formula, space group, functional, result
(0 1 0)-oriented orthorhombic Sc₅Sb₄Te surface, "Immm, No. 71", r2SCAN+rVV10, work function 3.93 eV
monoclinic LaAsP, "P2₁/c, No. 14", r2SCAN+rVV10, volume 24.0 Å³/atom